trigonal RbPbTlBr$_6$ [P312], +1.5% biaxial strain in the (11-20) plane | PBEsol+D3 (remark: doubtful: it relaxed to a cell whose proportions differ from the given one's by over 8%) | volume 36.0 Å^3/atom
Cs2TiF4Cl2 [C2/m], at 3 GPa | HSE06 | volume 21.1 Å^3/atom
rhombohedral cuprous nitrate [R$\bar{3}$c] | r2SCAN (remark: without LO-TO splitting) | highest Γ-point phonon frequency 1275 cm-1
hexagonal Ta$_4$W$_3$ [P6/mmm] | PBEsol | volume 17.4 Å^3/atom